Computed values

monoclinic AgAuCl4 (silver tetrachloroaurate) in C2/m, +4.5% [001] uniaxial strain by HSE06+D3 → calculated band gap 1.87 eV